First-principles data

Calculations on oxygen on Lu(0001) with the mean of r²SCAN and BEEF-vdW (remark: may be unconverged) yield a change in work function at 1/4 ML of 0.12 eV.

Calculations on oxygen on a monolayer of Ni on Ni on Cu(111) at -1% strain with the mean of r²SCAN and BEEF-vdW (remark: may be unconverged) yield a change in work function at 1/4 ML of 0.93 eV.